Formula; Symmetry; Case; Method; Remark; Result
tetragonal Al3PAs2; I-4m2; under biaxial strain of +2% in the (001) plane; PET-MAD-S 1.6 (machine-learned potential); -; atomic volume 22.5 Å³ per atom
orthorhombic ordered Ta0.5Nb0.5Mo4; Cmmm; under biaxial strain of +2% in the (001) plane; PBEsol; -; atomic volume 16.1 Å³ per atom
orthorhombic Ga5PAs3Sb; Imm2; -; optPBE-vdW; -; atomic volume 24.6 Å³ per atom
rhombohedral WTi2MoC4; R3m; -; PBEsol; -; atomic volume 10.0 Å³ per atom
tetragonal CaZnBi; I4/mmm; -; PBEsol; -; atomic volume 25.2 Å³ per atom
tetragonal ZrCrN; P4/nmm; -; r2SCAN; -; "cell parameter a 3.144 Å; cell length c 7.375 Å; density 7.165 g/cm³; mean distance to the closest neighbouring atom 2.114 Å"
cubic PtSi2; Fm-3m; -; PBEsol; without LO-TO splitting; highest phonon wavenumber at q = 0 (without LO–TO splitting) 303 cm⁻¹
tetragonal LiZnSbO4; I-4; -; HSE06; -; E_f -1.51 eV/atom